We ran DFT-PBEsol on the Cd4AsSe2I(100) surface (I-42m) (t_film = 12.4 Å) and found that its specific surface energy is 0.38 J m⁻².

We ran DFT (r2SCAN) on ScNbO4 (C2/c) and found that its formation energy per atom is -3.34 eV per atom.